DFT results

rSCAN gives orthorhombic BaSrZrTiO$_{6}$ (No. 47) (remark: doubtful: it includes the strain energy of another functional's geometry) an alloy formation enthalpy from the P4/mmm parent compounds Ba$_{2}$ZrTiO$_{6}$ and Sr$_{2}$ZrTiO$_{6}$ of 3.217 meV per atom.